First-principles data

crystal	symmetry	functional	heat of formation [eV per atom]	measured
Ca₇Sn₄VSe₁₆	No. 12	HSEsol	-1.4	-
CaMnSi2O6	C2/c	r2SCAN	-2.9	formation enthalpy -2947.2 kJ/mol (clinopyroxene, 298 K)
barium ditelluride	No. 140	r²SCAN+rVV10	-1.4	-
La₃SbN₂	No. 164	r2SCAN	-1.4	-
ZrPt	No. 221	r2SCAN	-1.0	ZrPt (Cmcm): formation enthalpy -190 kJ/mol, or -0.99 eV/atom
CaCdBi₂	No. 139	r2SCAN	-0.5	-
KSCN	Pbcm	r2SCAN	-0.5	formation enthalpy -48.62 kcal/mol (298 K, thiocyanate)
Pd₁₅TiSe₃₂	No. 1	r2SCAN	-0.3	-
Pt₂Bi₅	No. 15	r²SCAN+rVV10	-0.2	-
L12 NiPt₃	No. 221	r2SCAN	-0.1	-
Sn₆GeO₈	No. 216	r2SCAN	-1.4	-
Y₃InO₆	No. 148	r²SCAN+rVV10	-3.4	-
Dy3Er2S6	C2/m	r2SCAN	-2.4	-
cinnabar (HgS)	P3221	r²SCAN+D4	-0.2	formation enthalpy -58.2 kJ/mol, or -0.302 eV/atom (α (cinnabar), 298 K)
defect chalcopyrite CdIn2Se4	I-4	r²SCAN+rVV10	-0.7	-
sodium zinc phosphate	No. 14	r²SCAN+rVV10	-2.3	-